First-principles data

## Al1 Ca1 O4 Y1 (I4mm), hole transport
r²SCAN + SOC results
Seebeck coefficient at 900 K (doping 1e+18 per cm³): 748 μV/K
Seebeck coefficient at 900 K (doping 1e+19 per cm³): 550 μV/K
Seebeck coefficient at 900 K (doping 1e+20 per cm³): 354 μV/K
Seebeck coefficient at 900 K (doping 1e+21 per cm³): 182 μV/K